r²SCAN gives N_O with added H near the a-SiO2/a-InGaZnO4 interface (1.3 Å deep in a-InGaZnO4, measured from interface 1) (remark: one site in one model; not checked against measurements) a binding energy (positive if bound) relative to interstitial H 6.0 Å into the amorphous InGaZnO4 (Fermi level at the CBM of amorphous InGaZnO4) of 1.33 eV.